Computed values

compound & symmetry & method & plasma frequency [eV] & rms Fermi velocity ⟨v_F²⟩^(1/2) [×10⁵ m/s] & product of resistivity and mean free path [×10⁻¹⁶ Ω m²] & minimum plasma frequency [eV] & largest principal value of ω$_p$ [eV] & product of bulk resistivity and mean free path (ρ$_{0λ}$) along the optimal axis [×10⁻¹⁶ Ω m²] \\
\hline
Rh$_3$LaP$_2$ & C2/m, #12 & r2SCAN & 2.10 & 2.91 & 36.3 & 1.37 & 2.39 & 27.5 \\
Cu$_2$CoY$_8$ & C2/m, #12 & r2SCAN & 1.86 & 2.29 & 34.6 & 1.60 & 1.99 & 29.1 \\
Ni$_3$Co$_2$ & C2/m, #12 & r2SCAN & 5.70 & 3.74 & 8.54 & 4.85 & 6.75 & 5.54 \\
Y2Pd3PtAl2 & P3m1 & r2SCAN & 4.81 & 5.49 & 13.0 & 3.73 & 5.26 & 11.2 \\
Ir$_4$RhLa$_2$B$_4$ & Fmmm, #69 & r2SCAN & 2.75 & 3.83 & 27.1 & 1.94 & 3.86 & 15.3 \\
CoRh2Al8 & Immm & r2SCAN & 3.65 & 5.34 & 21.8 & 3.16 & 4.27 & 17.2 \\
Pt$_2$Pd$_6$Mo & C2/m, #12 & r2SCAN & 3.66 & 3.16 & 13.0 & 3.20 & 4.02 & 11.2 \\
In$_3$Ag$_2$Sr & C2/m, #12 & r2SCAN & 4.24 & 7.24 & 20.9 & 2.94 & 5.23 & 13.8 \\
Au$_9$Pd$_3$La & C2/m, #12 & r2SCAN & 4.22 & 6.44 & 18.6 & 3.56 & 4.61 & 15.8 \\
Y$_8$P$_3$Te$_4$Se & R$\bar{3}$m, #166 & r2SCAN+rVV10 & 3.13 & 5.22 & 28.3 & 2.11 & 3.53 & 22.7 \\
Sr$_6$Ge$_5$N$_2$ & Pmmn, #59 & r2SCAN & 1.88 & 5.50 & 76.9 & 0.32 & 3.16 & 27.2 \\
Ni$_2$CaGeN & Cmcm, #63 & r2SCAN & 3.23 & 3.45 & 17.8 & 2.90 & 3.46 & 15.9 \\
PdRhSrSi$_2$ & I$\bar{4}$m2, #119 & r2SCAN & 4.57 & 5.00 & 12.6 & 4.38 & 4.66 & 11.1 \\
InZn$_3$Au$_5$ & P6$_3$/mcm, #193 & r2SCAN & 6.55 & 11.3 & 13.7 & 6.49 & 6.58 & 13.1 \\
Pt$_3$LaCa$_2$ & Cmmm, #65 & r2SCAN & 4.67 & 7.42 & 17.5 & 4.60 & 4.72 & 17.3 \\
La2Pt4InSb3 & P-4m2 & r2SCAN & 4.17 & 6.59 & 19.7 & 3.58 & 4.43 & 17.5 \\